DD-PBE0 on HSE06 geometries predicts that the O-Si pair (Oᵢ–Si_Ga) in monoclinic Ga₂O₃ (charge 0, spin 1/2, on the Ga site with 4 O at a mean 1.84 Å, about C1 symmetry, nucleus: Ga with 6 O at 1.93 to 2.10 Å, 2.49 Å from the atom with the most spin) (remark: this charge is never the stable one; the isotropic part lacks core polarization) has an A_iso(⁶⁹Ga) of -37.8 MHz and a ⁶⁹Ga anisotropic hyperfine parameter b (A∥ = a + 2b) of -1.51 MHz.
DD-PBE0 on HSE06 geometries gives the H-vacancy pair (Hᵢ–V_Ga) in alpha-GaN (charge +1, spin 3/2, about Cs symmetry, nucleus: Ga with 4 N at 1.93 to 1.94 Å, 1.94 Å from the atom with the most spin, mean of 2 alike, the higher in isotropic coupling's size of 2 such) (remark: a state with opposed spins is lower; the ground state is unsure; the isotropic part lacks core polarization) an A_iso(⁶⁹Ga) of -34.6 MHz and a ⁶⁹Ga anisotropic hyperfine parameter b (A∥ = a + 2b) of -0.45 MHz.
PBEsol on HSE06 geometries gives the Si-N pair (Si_Ga–N_O) in InGaZnO₄ (P2/m) (Ga and Zn ordered in rows, charge +1, spin 1/2, on the O site with 2 Ga and 2 Zn at a mean 2.03 Å, about C1 symmetry, nucleus: Ga with 4 O at 1.86 to 2.15 Å and 1 N at 1.99 Å, 1.99 Å from the atom with the most spin) (remark: the isotropic part lacks core polarization) an A_iso(⁶⁹Ga) of -89.7 MHz and a ⁶⁹Ga anisotropic hyperfine parameter b (A∥ = a + 2b) of -1.05 MHz.